Calculated properties

rhombohedral Zn$_{2}$Hf$_{3}$Sc$_{2}$ [R3m, No. 160]
functional: r2SCAN meta-GGA
absorption cross section per unit volume of a small sphere in water from 400 to 700 nm: 13 μm²/μm³
absorption cross section per unit volume of a small sphere in water from 700 to 1350 nm: 4.7 μm²/μm³

tetragonal Ru$_{3}$CrSi$_{2}$ [P4/mmm, No. 123]
functional: r2SCAN meta-GGA
absorption cross section per unit volume of a small sphere in water from 400 to 700 nm: 9.6 μm²/μm³
absorption cross section per unit volume of a small sphere in water from 700 to 1350 nm: 3.9 μm²/μm³

hexagonal CuPd$_{4}$La [P$\bar{6}$m2, No. 187]
functional: r2SCAN meta-GGA
absorption cross section per unit volume of a small sphere in water from 400 to 700 nm: 16 μm²/μm³
absorption cross section per unit volume of a small sphere in water from 700 to 1350 nm: 4.1 μm²/μm³

cubic AlFe$_{4}$W [F$\bar{4}$3m, No. 216]
functional: r2SCAN meta-GGA
absorption cross section per unit volume of a small sphere in water from 400 to 700 nm: 10 μm²/μm³
absorption cross section per unit volume of a small sphere in water from 700 to 1350 nm: 3.6 μm²/μm³

cubic BiZr$_{6}$Sb [Pm$\bar{3}$, No. 200]
functional: r2SCAN meta-GGA
absorption cross section per unit volume of a small sphere in water from 400 to 700 nm: 17 μm²/μm³
absorption cross section per unit volume of a small sphere in water from 700 to 1350 nm: 5.6 μm²/μm³

La2NiPd3As4 [P-4m2]
functional: r2SCAN meta-GGA
absorption cross section per unit volume of a small sphere in water from 400 to 700 nm: 18 μm²/μm³
absorption cross section per unit volume of a small sphere in water from 700 to 1350 nm: 8.3 μm²/μm³

Sr2MgPt2Sn3 [Cm]
functional: r2SCAN meta-GGA
absorption cross section per unit volume of a small sphere in water from 400 to 700 nm: 18 μm²/μm³
absorption cross section per unit volume of a small sphere in water from 700 to 1350 nm: 6.9 μm²/μm³

Zr2Ru12P7 [P-6]
functional: r2SCAN meta-GGA
absorption cross section per unit volume of a small sphere in water from 400 to 700 nm: 9.6 μm²/μm³
absorption cross section per unit volume of a small sphere in water from 700 to 1350 nm: 2.9 μm²/μm³

orthorhombic Ni$_{4}$ZrHf$_{2}$Ge$_{4}$ [Immm, No. 71]
functional: r2SCAN meta-GGA
absorption cross section per unit volume of a small sphere in water from 400 to 700 nm: 13 μm²/μm³
absorption cross section per unit volume of a small sphere in water from 700 to 1350 nm: 4.6 μm²/μm³

Ni6SbTe2 [I4mm]
functional: r2SCAN meta-GGA
absorption cross section per unit volume of a small sphere in water from 400 to 700 nm: 24 μm²/μm³
absorption cross section per unit volume of a small sphere in water from 700 to 1350 nm: 5.4 μm²/μm³

orthorhombic ZnCu$_{3}$Ti [Cmcm, No. 63]
functional: r2SCAN meta-GGA
absorption cross section per unit volume of a small sphere in water from 400 to 700 nm: 14 μm²/μm³
absorption cross section per unit volume of a small sphere in water from 700 to 1350 nm: 5.7 μm²/μm³

tetragonal Ga$_{5}$CoYb [P4/mmm, No. 123]
functional: r2SCAN meta-GGA
absorption cross section per unit volume of a small sphere in water from 400 to 700 nm: 9.2 μm²/μm³
absorption cross section per unit volume of a small sphere in water from 700 to 1350 nm: 4.8 μm²/μm³